First-principles data

Within r2SCAN, Li3RbS2 in C2/m is found to have a volume per atom of 21 Å^3/atom.